DFT results

- Mg5HgSe2Te4 (space group P3m1): DFT (PBEsol) volume 31.1 Å³/atom